MS-PBEl gives the neutral point defect V_Al (site 7 of 8) in orthorhombic Al8CuTi3 (Imm2, No. 44) (24-atom cell, from the pure elements) (remark: doubtful: it includes the strain energy of another functional's geometry) a formation enthalpy of 1.95 eV. r²SCAN+SOC gives the neutral point defect Ta_Zr (site 2 of 4) in trigonal AlTa2Zr2C3 (P3m1, No. 156) (48-atom cell) an electronic DOS in a window of about ±0.4 eV centered on the Fermi energy of 0.297 states/eV per atom. sX-LDA predicts that a (100)-oriented tetragonal RhCs4O4 surface (I4/m, No. 87) (12.9 Å film) (remark: not the ground state) has a magnetization M of 0.33 μB/atom. HSE06 gives the (100) surface of Ruddlesden-Popper Ba2ZrO4 (I4/mmm) (4.2 Å film) a mean nearest-neighbour distance of 2.181 Å, a slab thickness d between the centres of the outermost atoms of 2.994 Å and a minimum interatomic distance of 1.918 Å. HSE06 predicts that Cs2MoCl4I2 (I4/mmm) has a calculated ε(lowest unoccupied) − ε(highest occupied) of 1.271 eV and a largest single-site spin moment (m_max) of 1.720 Bohr magnetons. PBEsol gives the point defect Hf_Ti in orthorhombic Ni3Pt3Ti2 (Pmmm, No. 47) (1 in 8) an electronic DOS in a window of about ±0.4 eV centered on the Fermi energy of 0.537 states/eV per atom. AM05 predicts that the point defect Sb_S in chalcopyrite GaCuS2 (I-42d, No. 122) (1 in 16) has a calculated widest gap in the density of states around E_F of 0.699 eV and a calculated ε(lowest unoccupied) − ε(highest occupied) of 0.000 eV. When undoped GaCuS2 (chalcopyrite, I-42d) is measured, the band gap is 2.38 eV (298 K). PBEsol gives a (11-20)-oriented trigonal Sn2AgAuCo surface (P3m1, No. 156) (6.5 Å film) (remark: doubtful: the cells may differ in a second way, such as a distortion that only some of them made, so their differences needn't come from the stated change) a γ_surf of 0.85 J/m². r2SCAN predicts that a neutral Se vacancy (next to 3 Mg and 1 Mn) in BaMg2MnSe4 (Cmcm) (32-atom cell, from the pure elements) has a formation enthalpy of 3.54 eV. r²SCAN+rVV10 predicts that the neutral point defect V_Bi in a sheet of Bi2NiF8 (33-atom cell) (remark: doubtful) has a calculated widest gap in the density of states around E_F of 1.083 eV. HSE06 gives a (110)-oriented cubic IrZrScMg surface (F-43m, No. 216) (18.8 Å film) (remark: doubtful: the cells may differ in a second way, such as a distortion that only some of them made, so their differences needn't come from the stated change) a work function Φ of 3.01 eV. HSE06 gives LaLu3Co2Sn5 (Cm) a calculated electronic band gap of 0.00 eV. PBEsol gives Al2WO6 (P-31m) a formation energy of -2.70 eV/atom. r2SCAN gives a neutral B vacancy in VB (Pnma) (32-atom cell) an electronic DOS in a window of about ±0.4 eV centered on the Fermi energy of 0.381 states/eV per atom. OFR2 gives a (101)-oriented tetragonal SnGaMg4 surface (P4/mmm, No. 123) (15.2 Å film) (remark: doubtful) an electronic DOS in a window of about ±0.2 eV centered on the Fermi energy of 0.385 states/eV per atom. SevenNet-l3i5 (machine-learned potential) predicts that the (101) surface of W2Co (I4/mcm) (9.2 Å film) has a γ_surf of 3.97 J/m². r²SCAN-L gives cubic SnFeNb6 (Pm-3, No. 200) an electronic DOS in a window of about ±0.4 eV centered on the Fermi energy of 1.062 states/eV per atom. WC gives the (001) surface of MgYGe (I4/mmm) (7.6 Å film) a work function Φ of 2.85 eV. MN15-L gives the point defect In_Sn in tetragonal SnCdS2 (P4/mmm, No. 123) (1 in 8) an electronic DOS in a window of about ±0.4 eV centered on the Fermi energy of 0.148 states/eV per atom. HSE06 gives the point defect Sn_In (next to 1 As and 3 Sb) in trigonal ordered In0.5Al0.5As0.5Sb0.5 (P3m1, No. 156) (1 in 8) a calculated widest gap in the density of states around E_F of 0.479 eV and a calculated ε(lowest unoccupied) − ε(highest occupied) of 0.000 eV. PBEsol gives the (001) surface of LiRuO3 (Pnma) (7.5 Å film) a work function Φ of 5.65 eV. B3LYP gives monoclinic ordered CdS0.25Se0.75 (Pm, No. 6) a calculated widest gap in the density of states around E_F of 1.849 eV and a calculated ε(lowest unoccupied) − ε(highest occupied) of 1.849 eV. r2SCAN predicts that trigonal ordered Mg0.25Cd0.5Zn0.25O (P3m1, No. 156) has a lattice constant a of 3.399 Å and a length of lattice vector c of 22.35 Å. r²SCAN+D3(BJ) predicts that In2AlAs2Sb (Cm) (remark: doubtful: it includes the strain energy of another functional's geometry) has a formation energy of -0.33 eV/atom.